DFT results

Compound; Case; Theory; Remark; Result
gaseous ScH(OMe)2; name: hydridodimethoxoscandium; ωB97X-D3(BJ); -; zero-point energy correction 2.394 eV
gaseous As(CF3)⁻; doublet, anion of: (trifluoromethyl)arsenic; ωB97X-D3(BJ); -; "zero-point energy correction 0.342 eV; harmonic wavenumber of the lowest-frequency vibration 143 cm-1; highest ν_harm 1096 cm-1"
gaseous COS⁻; doublet, anion of: carbonyl sulfide; ωB97X-D3(BJ); the ion is at best metastable; zero-point energy correction 0.184 eV
gaseous SiFClI2⁺; doublet, cation of: chlorofluorodiiodosilane; ωB97X-D3(BJ); -; "zero-point energy correction 0.194 eV; harmonic wavenumber of the lowest-frequency vibration 99 cm-1; highest ν_harm 994 cm-1"
gaseous GeOF⁺; singlet, cation of: fluorooxogermanium; ωB97X-D3(BJ); -; zero-point energy correction 0.141 eV
gaseous ZnMe(CH2SiMe3); name: methyl(trimethylsilylmethyl)zinc; ωB97X-D3(BJ); -; zero-point energy correction 4.718 eV
gaseous PdOF; name: fluorooxopalladium; ωB97X-D3(BJ); -; zero-point energy correction 0.105 eV
gaseous BMe2⁺; singlet, cation of: dimethylboron; ωB97X-D3(BJ); -; zero-point energy correction 2.018 eV
gaseous HfCl3(acac); name: (acetylacetonato)trichlorohafnium; ωB97X-D3(BJ); -; zero-point energy correction 3.188 eV
gaseous WHCl⁻; sextet, anion of: chlorohydridotungsten; ωB97X-D3(BJ); -; zero-point energy correction 0.141 eV
gaseous W(CO)4(PH3)⁻; doublet, anion of: tetracarbonyl(phosphine)tungsten; ωB97X-D3(BJ); -; zero-point energy correction 1.629 eV
gaseous Mn(OH)⁺; sextet, cation of: hydroxomanganese; ωB97X-D3(BJ); -; zero-point energy correction 0.308 eV
gaseous SiF3Br⁻; doublet, anion of: bromotrifluorosilane; ωB97X-D3(BJ); -; "zero-point energy correction 0.235 eV; harmonic wavenumber of the lowest-frequency vibration 126 cm-1; highest ν_harm 831 cm-1"
gaseous TiCp(OMe)2⁻; singlet, anion of: (cyclopentadienyl)dimethoxotitanium; ωB97X-D3(BJ); "a ground state's spin is unsure; more diffuse functions might bind the anion more; the ion is at best metastable"; zero-point energy correction 4.469 eV
gaseous GaCl2(AsH3)⁺; singlet, cation of: (arsine)dichlorogallium; ωB97X-D3(BJ); -; "zero-point energy correction 0.769 eV; highest ν_harm 2405 cm-1"
gaseous MnMe(CO)2⁺; sextet, cation of: dicarbonyl(methyl)manganese; ωB97X-D3(BJ); -; zero-point energy correction 1.316 eV
gaseous Mo(C2H4)(CO); name: carbonyl(ethylene)molybdenum; ωB97X-D3(BJ); a ground state's spin is unsure; zero-point energy correction 1.609 eV
gaseous PF2Cl⁻; doublet, anion of: chlorodifluorophosphine; ωB97X-D3(BJ); -; zero-point energy correction 0.138 eV
gaseous WO⁻; quartet, anion of: tungsten monoxide; ωB97X-D3(BJ); -; "zero-point energy correction 0.059 eV; harmonic frequency ωe 949 cm-1"
gaseous Mo(PF3)2; name: bis(trifluorophosphine)molybdenum; ωB97X-D3(BJ); a ground state's spin is unsure; zero-point energy correction 0.578 eV
gaseous Si(vinyl)Cl3⁺; doublet, cation of: trichloro(vinyl)silane; ωB97X-D3(BJ); -; zero-point energy correction 1.267 eV
gaseous Ir(OAc)2⁺; triplet, cation of: bis(acetato)iridium; ωB97X-D3(BJ); -; zero-point energy correction 2.817 eV
gaseous SnCl2(NEtMe)⁻; singlet, anion of: dichloro(ethylmethylamido)tin; ωB97X-D3(BJ); -; zero-point energy correction 3.042 eV
gaseous B(OMe); name: methoxoboron; ωB97X-D3(BJ); -; "zero-point energy correction 1.181 eV; harmonic wavenumber of the lowest-frequency vibration 62 cm-1; highest ν_harm 3187 cm-1"